[HSE06 on r2SCAN geometries] amorphous form of InGaZnO4, O atom (bonded to 2 In, 1 Ga and 1 Zn; 2.99 Å from the defect) at interstitial H (charge +1; as a hydroxyl; nearest metals Ga at 2.4 Å, Ga at 2.5 Å, Zn at 2.7 Å, Ga at 3.0 Å and Ga at 3.1 Å) (remark: such values missed their lab check; a learned potential made the glass): ¹⁷O QCC (C_Q) = -3.60 MHz